{"compound": "interstitial Mo in amorphous Ni₅₀Zr₅₀", "system": "relaxed from the largest voids, mean over sites", "method": "PBEsol on r2SCAN geometries", "remark": "the same calculation in r2SCAN missed its lab check; a learned potential made the glass; single hops understate the barrier to diffusion", "minimum single-hop barrier [eV]": 0.93}
{"compound": "interstitial Au in amorphous W₂N", "system": "relaxed from the largest voids, mean over sites", "method": "RPBE on r2SCAN geometries", "remark": "the same calculation in r2SCAN missed its lab check; a learned potential made the glass; other atoms move most in some hops; the glass settled further at some sites; single hops understate the barrier to diffusion", "minimum single-hop barrier [eV]": 2.24, "transition-state solution energy for the easiest hop, relative to bulk gold [eV]": 2.71}
{"compound": "interstitial Al in amorphous W₂N", "system": "relaxed from the largest voids, mean over sites", "method": "RPBE on r2SCAN geometries", "remark": "the same calculation in r2SCAN missed its lab check; a learned potential made the glass; other atoms move most in some hops; the glass settled further at some sites; single hops understate the barrier to diffusion", "minimum single-hop barrier [eV]": 1.60, "transition-state solution energy for the easiest hop, relative to bulk aluminum [eV]": 1.69}
{"compound": "interstitial Ti in amorphous Ti₄₂Si₈N₅₀", "system": "relaxed from the largest voids, mean over sites", "method": "RPBE on r2SCAN geometries", "remark": "the same calculation in r2SCAN missed its lab check; a learned potential made the glass; single hops understate the barrier to diffusion", "minimum single-hop barrier [eV]": 1.40, "transition-state solution energy for the easiest hop, relative to bulk titanium [eV]": 0.14}
{"compound": "interstitial Si in amorphous Ta₅₀Si₂₀N₃₀", "system": "relaxed from the largest voids, mean over sites", "method": "PBEsol on r2SCAN geometries", "remark": "the same calculation in r2SCAN missed its lab check; a learned potential made the glass; the glass settled further at some sites; single hops understate the barrier to diffusion", "minimum single-hop barrier [eV]": 1.34, "transition-state solution energy for the easiest hop, relative to bulk silicon [eV]": 1.76}
{"compound": "interstitial Zn in amorphous TaN", "system": "relaxed from the largest voids, mean over sites", "method": "PBEsol on r2SCAN geometries", "remark": "the same calculation in r2SCAN missed its lab check; a learned potential made the glass; the glass settled further at some sites; single hops understate the barrier to diffusion", "minimum single-hop barrier [eV]": 1.32, "transition-state solution energy for the easiest hop, relative to bulk zinc [eV]": 2.32}
{"compound": "interstitial Ir in amorphous Ru₅₀Ta₅₀", "system": "relaxed from the largest voids, mean over sites", "method": "PBEsol on r2SCAN geometries", "remark": "the same calculation in r2SCAN missed its lab check; a learned potential made the glass; single hops understate the barrier to diffusion", "minimum single-hop barrier [eV]": 1.03}
{"compound": "interstitial La in amorphous Ti₃₇Al₂₇C₃₆", "system": "relaxed from the largest voids, mean over sites", "method": "PBEsol on r2SCAN geometries", "remark": "the same calculation in r2SCAN missed its lab check; a learned potential made the glass; single hops understate the barrier to diffusion", "minimum single-hop barrier [eV]": 1.71, "transition-state solution energy for the easiest hop, relative to bulk lanthanum [eV]": 1.87}